Calculated properties

| Crystal | System | Theory | Remark | Result |
|---|---|---|---|---|
| reaction Cu(acac)2* → Cu(CH3C(O)CHC(CH2)O)(acac)* + H* on Al-terminated θ-CuAl2(001) precovered with 21.9 Cu per nm² | 1.83 nm² cell, acac: acetylacetonate | r²SCAN+rVV10//rev-vdW-DF2 | the same calculation in rev-vdW-DF2 missed its lab check on clean surfaces' barriers; the surface itself rearranges; the layer rearranges into a lower form than its reference; an adsorbed state may be short-lived; it may split as it lands; counts from the reactant's rearranged layer; the top may be too high, as its layer is in a higher form than the reactant's; the layer is metastable | activation barrier from the adsorbed reactant 0.86 eV |
| native oxide of tungsten, modeled as amorphous WO3 with 4.1 OH per nm² | 3-hexyne adsorbed, A = 1.46 nm² per cell | rev-vdW-DF2//r²SCAN+rVV10 | not checked against measurements; one patch of a glass that a learned potential made | molecular adsorption energy (negative if bound) -0.83 eV |